{"compound": "interstitial carbon at the asymmetric 48.9° Σ51 boundary (1 -4 0)/(-10 -2 7) in body-centred cubic molybdenum", "system": "123 sites prescreened with a machine-learned potential, this one at rank 50 from the most stable, 0.81 solute atoms per square nanometre", "method": "r2SCAN meta-GGA", "nearest-neighbor C-Mo distance (shortest) [Å]": 2.08, "Bader charge on the carbon solute [e]": -1.49, "Voronoi atomic volume at the carbon solute [Å^3]": 10.9}